Within PET-OMat-S (machine-learned potential), Ga$_{2}$ZnRu$_{3}$ (space group P4/mmm) is found to have a K$_{0}$ of 188 GPa.

Al$_{2}$B$_{3}$N$_{5}$ (space group Imm2) (external pressure of 6 GPa) was studied in DFT-PBEsol, where its mean atomic volume equals 7 Å^3/atom.

HfTiSSe3 (space group P3m1) (at 1.5 GPa) was studied in r2SCAN+rVV10, where its mean atomic volume equals 22 Å^3/atom.

SnS2 (space group Pnnm) (on the lattice of PbS2) was studied in DFT-r2SCAN, where its wavenumber of the lowest-lying optical phonon at the Brillouin zone centre (negative if imaginary) equals -129.4 cm^-1.

Mg2NiGa3 (space group Pmm2) was studied in DFT-PBEsol, where its density of states N(E) averaged over approximately E$_{F}$ ± 0.2 eV equals 0.344 states/eV per atom.

BaSi$_{4}$O$_{9}$ (space group C2) (constrained to the PbSi$_{4}$O$_{9}$ lattice) was studied in G0W0+BSE, where its n(589 nm) with excitonic effects equals 1.764.

Al$_{3}$CuLa$_{3}$Ge$_{2}$ (space group P$\bar{6}$2m) was studied in PET-MAD-S 1.6 (machine-learned potential), where its mean atomic volume equals 23 Å^3/atom.

Within DFT (LDA), NbGaBa$_{2}$O$_{6}$ (space group Fm$\bar{3}$m) (remark: doubtful) is found to have a conduction-band effective mass of 1.54 m_e.

Mn$_{8}$N (space group Fm$\bar{3}$m) was studied in DFT-r2SCAN, where its unit-cell edge length a equals 7.906 angstrom, its crystallographic density D$_{x}$ equals 6.095 g/cm³ and its mean distance to the closest neighbouring atom equals 2.179 angstrom.

Within HSE03, Sn5Si3C2 (space group R3m) is found to have a calculated E$_{g}$ of 0.0 eV.

Within DFT-r2SCAN, InMn (space group P4/mmm) is found to have a magnetization M of 1.9 μB/atom.

Within PET-OMat-S (machine-learned potential), Au$_{3}$W$_{2}$Nb (space group P4/mmm) is found to have a Hill shear modulus of 62.52 GPa, a modulus of elasticity (Hill average) of 170.3 GPa, an elastic stiffness c11 of 285.3 GPa, an elastic stiffness c12 of 137.3 GPa, an elastic stiffness c13 of 187.1 GPa and an elastic stiffness c33 of 255.9 GPa.